splitting of adsorbed O2 into 2 adsorbed oxygen atoms on the rhodium (111) surface carrying 3.0 PF3 species per square nanometer, 1.01 nm² surface supercell; r2SCAN+rVV10//rev-vdW-DF2 (remark: the same calculation in rev-vdW-DF2 missed its lab check on clean surfaces' barriers; any barrier to entering the layer is left out; the slab's lower magnetic state isn't used); transition-state energy referenced to the vapour-phase reactant: -1.56 eV
the reaction SiH2Cl2* → SiHCl2* + H* on Si-terminated Mo3Si(110) precovered with 17.0 O per nm², 1.35 nm² cell; r2SCAN+rVV10//rev-vdW-DF2 (remark: the same calculation in rev-vdW-DF2 missed its lab check on clean surfaces' barriers; the layer has a lower arrangement that the search missed; the barrier may be too high, as the path starts above the reactants' lowest state; the surface itself rearranges; counts from the reactant's rearranged layer; the top may be too high, as its layer is in a higher form than the reactant's; the search may have missed a lower arrangement of the layer; may include a further rebuilding of the surface); transition-state energy referenced to the vapour-phase reactant: 5.97 eV
HCHO* dissociation to CH2* + O* on C2H5/Ru(0001) with 5.9 C2H5 species/nm², 1.02 nm² surface supercell; RPBE//rev-vdW-DF2 (remark: any barrier to entering the layer is left out); transition-state energy referenced to the vapour-phase reactant: 1.10 eV
reaction Ir(hfac)(CO)2* → Ir(CO)2* + hfac* on Ir(211) precovered with 7.7 CO per nm², 1.82 nm² cell, hfac: hexafluoroacetylacetonate; RPBE//rev-vdW-DF2 (remark: only an estimate, as no saddle converged); transition-state energy referenced to the vapour-phase reactant: 3.36 eV; TS energy shift, covered minus clean surface, gas-referenced: 4.93 eV
the reaction Mo((CH3)3CN)2(N(CH3)2)2* → Mo((CH3)3CN)2(N(CH3)2)* + N(CH3)2* on Mo(321) precovered with 9.0 NH per nm², 1.67 nm² cell; RPBE//rev-vdW-DF2 (remark: the layer rearranges into a higher form than its reference, and a lower one may exist; the search may have missed a lower arrangement of the layer; any barrier to entering the layer is left out); transition-state energy referenced to the vapour-phase reactant: 1.33 eV
bond scission in SiH3CH3* to give CH3* and SiH3* on Si-terminated TaSi2(10-12) with a pre-existing Ta adlayer of 17.7 atoms per nm², 1.53 nm² surface supercell; r2SCAN+rVV10//rev-vdW-DF2 (remark: the same calculation in rev-vdW-DF2 missed its lab check on clean surfaces' barriers; the layer has a lower arrangement that the search missed; the barrier may be too high, as the path starts above the reactants' lowest state); transition-state energy referenced to the vapour-phase reactant: -2.43 eV
the reaction Ru(C6H6)(chd)* → Ru(chd)* + C6H6* on Al-terminated RuAl(100) precovered with 22.3 Ru per nm², 1.61 nm² cell, chd: 1,3-cyclohexadiene; optB88-vdW//rev-vdW-DF2 (remark: the same calculation in rev-vdW-DF2 missed its lab check on clean surfaces' barriers; the saddle has no imaginary mode on a rigid slab; the program warned about an electronic state; the search may have missed a lower arrangement of the layer; an earlier saddle may be higher); transition-state energy referenced to the vapour-phase reactant: -6.60 eV